DFT results

## Y2InGaS6 (P-6m2)
MACE-MPA-0 (machine-learned potential) results
volume per atom: 24 Å3/atom